First-principles data

PBEsol predicts that a (010)-oriented Pt5PdGe2Si surface (space group Amm2) (film thickness 17.1 Å) has a mean density of states in a window of roughly ±0.2 eV centred on E_F of 0.279 states/eV per atom.
PBEsol predicts that a neutral vacancy on the C sublattice (next to 4 Hf and 2 Ti) in HfTi2C2N (space group I4mm) (30-site supercell) has a mean density of states in a window of roughly ±0.4 eV centred on E_F of 0.265 states/eV per atom.
LDA predicts that a neutral Cu-on-Mg antisite in MgLa2Cu3Zn4 (space group P-4m2) (40-atom cell) has a mean density of states in a window of roughly ±0.4 eV centred on E_F of 0.706 states/eV per atom.
HSE06 predicts that a neutral vacancy on the Te sublattice in RbAg3Te2 (space group P-3m1) (pure-element reservoirs, 36-atom supercell) has a formation energy of 2.28 eV.
r2SCAN gives a (10-10)-oriented HfPd3Al2 surface (space group P-3m1) (film thickness 7.7 Å) a surface energy σ of 1.73 J/m².
r2SCAN predicts that the (010) surface of Ca2ZrO4 (space group Pbam) (4.9 Å film) has an EA of 1.26 eV.
r2SCAN predicts that Mo-site Al in D019 MoCo3 (16.7% Al-doped) has a mean density of states in a window of roughly ±0.4 eV centred on E_F of 0.766 states/eV per atom, a spin polarisation near the Fermi level of -21.51 %, a net spin magnetization integrated over the cell of 9.075 μB and a max. atomic spin moment m_s of 0.788 μB.
PBEsol predicts that a (10-10)-oriented CaMgAl surface (space group P-62m) (film thickness 13.5 Å) has a work function Φ of 3.13 eV.
r2SCAN50 predicts that C-site B in HgCoC4N4S4 (space group I-4) (12.5% B-doped) (remark: doubtful) has a calculated maximum bandgap in the neighbourhood of the Fermi energy of 4.789 eV.
r2SCAN gives thallium nitrite (space group P3_121) a ΔH_f of -0.43 eV/atom. As measured, TlNO2 (cubic, Pm-3m) has a formation enthalpy of -142 kJ/mol (298 K).
PBEsol gives a neutral Zr antisite on the Pd site (site 5 of 5) in ZrPd14Au (space group P4/mmm) (pure-element reservoirs, 32-atom supercell) a formation energy of -2.89 eV.
HSE06 gives a neutral interstitial He atom in La2MoO6 (space group P2_1/c) (36-site supercell) a max. displacement of host atoms of 0.061 Å.
rMS-RPBEl gives a neutral Y interstitial in La3Y2Sn3 (space group P6_3/mcm) (pure-element reservoirs, 32-atom supercell) (remark: doubtful: it includes the strain energy of another functional's geometry) a formation energy of 1.47 eV.
r2SCAN+rVV10 gives a neutral vacancy on the Ta sublattice in TaPt2S3Se3 (space group P3m1) (pure-element reservoirs, 36-atom supercell) a formation energy of 3.45 eV.
EV93 predicts that Ag-site Ni in PtAgCu2 (space group P4/mmm) (substitution level 1/8) has a mean density of states in a window of roughly ±0.4 eV centred on E_F of 0.482 states/eV per atom.
HSE06 predicts that Ti2PtSi2 (space group P4/mbm) has a mean density of states in a window of roughly ±0.4 eV centred on E_F of 0.402 states/eV per atom, a Hill-averaged shear modulus G_H of 105.0 GPa, a VRH Young's modulus of 265.6 GPa, a C11 of 351.3 GPa, a C12 of 127.2 GPa and a C13 of 136.5 GPa.
PBEsol gives KCaAs (space group P4/nmm) a compression modulus of 24 GPa.
PBEsol gives a (100) film of Fe10Si (about 10 Å thick, with Ni for the outermost Fe) a mean nearest-neighbour (NN) spacing of 2.369 Å, a distance between the outermost atomic planes of 9.258 Å and a distance from a substituted site to the nearest host atom in the film of 2.292 Å.
MGGAC predicts that a (010)-oriented BeZn2S3 surface (space group Imm2) (film thickness 11.0 Å) has a calculated bandgap of 3.85 eV.
r2SCAN gives SrPdSb (space group P6_3/mmc) a calculated bandgap of 0.00 eV.
r2SCAN+rVV10 gives a neutral Ti antisite on the Ni site (8-fold site) in TiNi2Te3 (space group P2_1/m) (pure-element reservoirs, 24-atom supercell) a formation energy of -1.11 eV.
optB88-vdW predicts that Pb substituting for As (site 3 of 3) in Ca2NbNi3As4 (space group C222) (1 in 12) has a mean density of states in a window of roughly ±0.4 eV centred on E_F of 0.500 states/eV per atom.
HISS gives a (010)-oriented LiLa2NbO6 surface (space group P2_1/c) (film thickness 5.8 Å) an EA of 1.35 eV.
r2SCAN+SOC predicts that a (0001)-oriented Pd3Cu surface (space group P6_3/mmc) (film thickness 8.9 Å) has a mean density of states in a window of roughly ±0.2 eV centred on E_F of 1.159 states/eV per atom.